{"compound": "amorphous Ga-Zn oxide (Ga:Zn = 1:1)", "system": "O atom (bonded to 2 Ga and 1 Zn; 3.10 Å from the defect) at an O vacancy (charge 0; the missing O was bonded to 2 Ga and 1 Zn; nearest metals Ga at 1.7 Å, Zn at 1.9 Å, Ga at 2.9 Å, Ga at 3.0 Å and Ga at 3.6 Å)", "method": "r2SCAN", "remark": "not checked against measurements; a learned potential made the glass; includes a lasting rearrangement of the glass; with the core hole its sign may differ", "O 1s BE shift (initial state only) vs. mean O BE of the defect-free film [eV]": -0.29, "change in the atom's initial-state O 1s binding energy on introducing the defect [eV]": -0.40}